Calculated properties

According to HSE06, MgNdNi2P2 (space group P-3m1) has a calculated band gap of 0.00 eV.
At the r²SCAN level, AgCuTa (space group P4/nmm) shows a calculated band gap of 0.00 eV.
According to PBEsol+DMFT, AlCo2NiPt2 (space group C2/m) (+3% uniaxial deformation along [001]) has a calculated band gap of 0.00 eV.
According to HSE06, Hg2S4SeZn3 (space group I-4m2) has a calculated band gap of 1.28 eV.
At the HSE06 level, AuF6V (space group R-3) (using the AgVF6 cell parameters) shows a calculated band gap of 1.40 eV.
At the HSE03 level, AgGa2Pd (space group P4/mmm) shows a calculated band gap of 0.00 eV.
According to PBEsol, Mn2AuSnS4 (space group I-42m) has a calculated band gap of 0.00 eV.
At the LDA level, Ca2Co3P (space group R-3m) shows a calculated band gap of 0.00 eV.
According to PBEsol+DMFT, BaNiS3 (space group P63/mmc) (using the BaPdS3 cell parameters) has a calculated band gap of 0.00 eV.
At the GLLB-SC level, sulfur(IV) oxide (space group Aea2) shows a calculated band gap of 4.78 eV.
At the HSE06 level, Mn2Fe2Pt3 (space group Imm2) shows a calculated band gap of 0.00 eV.
At the r²SCAN+rVV10 level, AsLa4SnTe2 (space group P2/m) (using the La4GeAsTe2 cell parameters) shows a calculated band gap of 0.00 eV.
At the rMS-RPBEl level, FeO6Sc2V (space group R3) shows a calculated band gap of 0.00 eV.
According to HSEsol, zirconium(IV) sulfide (space group P63mc) has a calculated band gap of 1.68 eV. In the lab, ZrS2 (phase not stated) shows a band gap of 1.7 eV (bulk).
At the r²SCAN+rVV10 level, AuNbS3 (space group P21/m) (remark: doubtful: the gap is so narrow that the bands may be crossed or inverted) shows a calculated band gap of 0.14 eV.
According to MS1, Mo4AlRuN2 (space group P-6m2) (-1% uniaxial strain along [11-20]) has a calculated band gap of 0.00 eV.